Computed values

## amorphous In50Si29Ga21 oxide
DFT (r2SCAN) results
remark: a learned potential made the glass
dielectric constant κ (static): 10.4

## glassy Ti0.52Ba0.25Zr0.15Hf0.08O1.75
DFT (r2SCAN) results
remark: a learned potential made the glass
dielectric constant κ (static): 20.2

## glassy Ge–As–Se (20 at.% Ge, 40 at.% As and 40 at.% Se)
DFT (r2SCAN) results
remark: a learned potential made the glass
dielectric constant κ (static): 11.7

## glassy Si0.41Se0.59
DFT (r2SCAN) results
remark: a learned potential made the glass
dielectric constant κ (static): 6.49

## amorphous As27Se68S5
DFT (r2SCAN) results
remark: a learned potential made the glass
dielectric constant κ (static): 10.9

## glassy Zr0.5Ta0.28Nb0.22O2.25
DFT (r2SCAN) results
remark: a learned potential made the glass
dielectric constant κ (static): 22.0

## glassy Zn0.55In0.24Ga0.21O1.23
DFT (r2SCAN) results
remark: a learned potential made the glass
dielectric constant κ (static): 12.6

## glassy Ge0.28Te0.29Se0.43
DFT (r2SCAN) results
remark: a learned potential made the glass
dielectric constant κ (static): 12.6

## amorphous In57Zn28Sn15 oxide
DFT (r2SCAN) results
remark: a learned potential made the glass
dielectric constant κ (static): 15.5

## amorphous Nb17Ti12Te71 oxide
DFT (r2SCAN) results
remark: a learned potential made the glass
dielectric constant κ (static): 23.4

## amorphous Hf59Ta34Ba7 oxide
DFT (r2SCAN) results
remark: a learned potential made the glass
dielectric constant κ (static): 17.5

## glassy Ti0.63Ta0.24La0.13O2.055
DFT (r2SCAN) results
remark: a learned potential made the glass
dielectric constant κ (static): 29.8

## glassy Hf0.5Al0.36Si0.14O1.82
DFT (r2SCAN) results
remark: a learned potential made the glass
dielectric constant κ (static): 12.6

## amorphous Si57B30Mg13 oxide
DFT (r2SCAN) results
remark: a learned potential made the glass
dielectric constant κ (static): 4.33

## glassy Si0.39Al0.31B0.2Na0.1O1.595
DFT (r2SCAN) results
remark: a learned potential made the glass
dielectric constant κ (static): 4.77

## amorphous Zr59Nb34Ba7 oxide
DFT (r2SCAN) results
remark: a learned potential made the glass
dielectric constant κ (static): 21.5

## glassy In0.49Sn0.4Ga0.11O1.7
DFT (r2SCAN) results
remark: a learned potential made the glass
dielectric constant κ (static): 15.6

## glassy Ta0.59Hf0.18Zr0.18Si0.05O2.295
DFT (r2SCAN) results
remark: a learned potential made the glass
dielectric constant κ (static): 17.7

## glassy SiAlBaOxNy (Si:Al:Ba = 66:26:8, O:N = 66:34)
DFT (r2SCAN) results
remark: a learned potential made the glass
dielectric constant κ (static): 7.40

## glassy SiMgBOxNy (Si:Mg:B = 54:30:16, O:N = 56:44)
DFT (r2SCAN) results
remark: a learned potential made the glass
dielectric constant κ (static): 7.16

## glassy Ta0.53Ba0.47O1.795
DFT (r2SCAN) results
remark: a learned potential made the glass
dielectric constant κ (static): 13.8

## glassy La0.73Y0.18Al0.09O1.5
DFT (r2SCAN) results
remark: a learned potential made the glass
dielectric constant κ (static): 23.8

## amorphous Hf64Ta20Si16 oxide
DFT (r2SCAN) results
remark: a learned potential made the glass
dielectric constant κ (static): 15.3

## glassy In0.69Ga0.23Ge0.08O1.54
DFT (r2SCAN) results
remark: a learned potential made the glass
dielectric constant κ (static): 14.1

## glassy La0.5Hf0.27Ta0.23O1.865
DFT (r2SCAN) results
remark: a learned potential made the glass
dielectric constant κ (static): 21.4

## HfO2–Nb2O5 glass (94.2 mol% HfO2, 5.8 mol% Nb2O5)
DFT (r2SCAN) results
remark: a learned potential made the glass
dielectric constant κ (static): 21.1

## glassy Nb0.44Ti0.38W0.11Si0.07O2.33
DFT (r2SCAN) results
remark: a learned potential made the glass
dielectric constant κ (static): 20.3

## glassy Al0.74Y0.26O1.5
DFT (r2SCAN) results
remark: a learned potential made the glass
dielectric constant κ (static): 11.4

## glassy AlOxNy (O:N = 53:47)
DFT (r2SCAN) results
remark: a learned potential made the glass
dielectric constant κ (static): 9.37

## glassy Sb0.13Te0.37Se0.23S0.27
DFT (r2SCAN) results
remark: a learned potential made the glass
dielectric constant κ (static): 23.0

## amorphous Hf77La23 oxynitride with 30% N
DFT (r2SCAN) results
remark: a learned potential made the glass
dielectric constant κ (static): 23.5

## glassy Hf0.66Nb0.2Si0.14O2.1
DFT (r2SCAN) results
remark: a learned potential made the glass
dielectric constant κ (static): 15.7